Computed values

r2SCAN predicts that an O atom (bonded to 1 In, 1 Ga and 2 Zn; 2.38 Å from the defect) at an O vacancy with one H 2.9 Å away (charge -1; as H on metal; the missing O was bonded to 1 Ga and 3 Zn; the metals nearest to the vacant site are Zn at 1.7 Å, Ga at 1.7 Å, Zn at 1.7 Å, Zn at 2.6 Å and Zn at 2.9 Å) in amorphous In-Ga-Zn oxide (In:Ga:Zn = 1:3:6) (remark: such values missed their lab check; a learned potential made the glass; metals trap two of the electrons, and in HSE06 such forms are almost never as stable as charge +1; the sign means little, as η is near 1) has an oxygen-17 quadrupolar coupling C_Q of -0.76 MHz and an EFG tensor asymmetry of 0.91.
CCSD(T)//ωB97X-D3(BJ) gives gaseous SnH3(NHtBu) (name: (tert-butylamido)trihydridotin) (remark: not checked against measurements) a vertical ionization energy of 8.46 eV and an adiabatic ionization energy of 7.85 eV.
harmonic transition-state theory on optB88-vdW//rev-vdW-DF2 predicts that Ru(CO)5* dissociation to Ru(CO)4* + CO* on CO-precovered Ru(0001) (3.8 CO nm⁻²) (surface cell area 1.59 nm²) (remark: the same calculation in rev-vdW-DF2 missed its lab check on clean surfaces' barriers; the saddle is mainly another motion than the bond's breaking; may be too fast, as any rise to the separated fragments isn't counted) has a log10 of the reactive sticking probability at 300 °C, assuming no blocking by the layer of 0.0.
TASK predicts that C on Si's site near the interface of nitrided SiO2 on the polar faces of 4H-SiC (depth 1.9 Å in a-SiO2 from interface 2, C-face 4H-SiC(000-1)/nitrided SiO2, site bound to 4 O) (remark: one site in one model; shallow levels aren't counted; includes a wider rearrangement of the stack; its rebonding leaves an atom further out short of a bond; involves a charge that breaks a bond of the interface's own) has a most stable defect charge state at the valence-band edge of 4H-SiC of 1 e and a defect charge state with the Fermi level at the conduction band edge of 4H-SiC of -2 e.